| compound | symmetry | system | theory | remark | result |
|---|---|---|---|---|---|
| Hf₃N₄ | No. 141 | indium substituting for hafnium (4-fold site), 1/12 substitution | LAK | doubtful: the moment doesn't fit the electron count, so bands are partly filled on this k-mesh | total spin moment m_s of the cell 0.878 μB; largest on-site spin moment 0.063 μB |
| PdNi (100) surface | No. 59 | 9.4 Å slab | vdW-DF-cx | - | vacuum work function 4.44 eV |
| Zn₃S₂Se | No. 156 | - | DFT (r2SCAN) | - | lattice parameter a 3.869 Å; c-axis lattice parameter 19.07 Å |
| Cd2HgSTe2 | Imm2 | (010) surface, 6.7 Å film | DFT-LDA | doubtful: it includes the strain energy of another functional's geometry | surface energy σ 0.36 J/m^2 |